DFT results

L12 Ir3V(311) surface, 4.6 Å slab | DFT (r2SCAN) | average nearest-neighbor distance: 2.514 Å | film thickness (nucleus to nucleus): 3.404 Å | min. internuclear distance: 2.371 Å
monoclinic Fe2Se2S (C2) | SevenNet-0 (machine-learned potential) (remark: doubtful: it relaxed to a cell whose proportions differ from the given one's by over 8%) | bulk elastic modulus: 74 GPa
monoclinic VB3 (C2/m), neutral vacancy on the vanadium sublattice, V-rich environment, 24 atoms per supercell | rMS-RPBEl (remark: doubtful: it includes the strain energy of another functional's geometry) | defect formation energy: 4.58 eV
tetragonal Zn4CdSSe4(100) surface (I-4m2), 4.0 Å slab | DFT (PBEsol) | surface formation energy: 0.34 J/m²
monoclinic Y6P5As(010) surface (C2/m), 11.9 Å slab | HSEsol (remark: doubtful: it includes the strain energy of another functional's geometry) | surface formation energy: 1.69 J/m²
tetragonal RhSc4Mg3 (P4/mmm) | r2SCAN+D3(BJ)-ATM (remark: doubtful: it includes the strain energy of another functional's geometry) | formation energy: -0.30 eV/atom
monoclinic Pt2Se3Te (C2/m), Pt-site Cr (next to 5 Se and 1 Te), sublattice concentration 1/12 | MACE-MPA-0 (machine-learned potential) (remark: doubtful: it includes the strain energy of another functional's geometry) | substitutional energy: -0.02 eV
trigonal Be2MgP2(10-11) surface (P-3m1), 14.0 Å slab | SOGGA | surface formation energy: 0.72 J/m²
hexagonal MgCa5 (P-6m2), Mg-site Ag, sublattice concentration 1/4 | DFT (r2SCAN) | electronic density of states near the Fermi level (within about 0.4 eV): 1.069 states/eV per atom
Ba2TaNbO6 (Fm-3m) | DFT (r2SCAN) | a: 8.199 Å | ρ_calc: 7.766 g cm⁻³ | average nearest-neighbor distance: 2.209 Å | average distance d_avg from Ba to the 12 nearest atoms: 2.899 Å
Cr4GeSe8 (F-43m), neutral Se vacancy (3-fold site), 26-atom cell, from the pure elements | hybrid DFT (HSE06) (remark: doubtful: it includes the strain energy of another functional's geometry) | defect formation energy: 1.75 eV
Sc6TeO12 (R-3), Ga substituting for Sc, 1 in 12 | hybrid DFT (HSE06) | a: 9.233 Å | c lattice constant: 8.686 Å | ⟨d⟩ from the doped site to its 6 NNs: 2.078 Å | per-atom volume change ΔV/V0: -0.605 %
trigonal ULi2N2(11-20) surface (P-3m1), 3.4 Å slab | PBEsol+SOC | workfunction: 2.66 eV
high-pressure delta-vanadium pentoxide, vanadium-site Rh, doped with 12.5% rhodium | DFT (r2SCAN) | a: 12.03 Å | lattice parameter b: 4.646 Å | c lattice constant: 5.281 Å | ⟨d⟩ from the doped site to its 3 NNs: 1.906 Å | per-atom volume change ΔV/V0: 0.798 %
monoclinic Al4InAs3Sb2(100) surface (C2), 14.1 Å slab | MVS | VBM depth below vacuum: 5.45 eV
fcc iridium | DFT (PBEsol) | electronic density of states near the Fermi level (within about 0.4 eV): 0.934 states/eV per atom